DFT results

When zinc blende gallium mononitride [F-43m] is calculated with DFT-PBE, the ΔEf is -0.46 eV atom⁻¹. Experiment gives GaN (P63mc) a formation enthalpy of -37.7 kcal/mol (N2 equilibrium pressure). When T2-Al2MgC2 (-1.6% equibiaxial strain in (11-20)) is calculated with DFT-PBEsol, the out-of-plane strain ε⊥ for the (11-20) orientation is 0.700 %. We ran DFT-PBE on TiMo2WTe8 [Pmm2] (+3% biaxial strain in the (010) plane, other dimensions held) and found that its density of electronic states g(E) within roughly 0.4 eV on either side of the Fermi level is 0.396 states/eV per atom. We ran DFT-PBEsol on monoclinic ordered NiGe0.125Si0.875 [Pm] and found that its a-axis length is 5.567 Å, its cell length b is 3.329 Å, its c is 10.35 Å, its density is 6.399 g cm⁻³, its avg. NN distance rNN is 2.273 Å and its interaxial angle β in the conventional cell is 90.08 deg.